Simulation summary

When KNa$_2$POS$_3$ (space group No. 8) (under biaxial strain of +4.5% in the (001) plane, other dimensions fixed) is calculated with r2SCAN+D3(BJ)-ATM, the calculated smallest direct gap is 3.635 eV.

We ran hybrid DFT (HSE06) on BeMg3Te4 (space group Cm) (-0.5% uniaxial strain along [010]) and found that its calculated smallest direct gap is 3.101 eV.